Calculated properties

| Formula | Space group | System | Theory | Ionization potential [eV] |
|---|---|---|---|---|
| CdO₃Sn | P2₁/m | (010) facet, 6.5 Å thick | r2SCAN | 6.5 |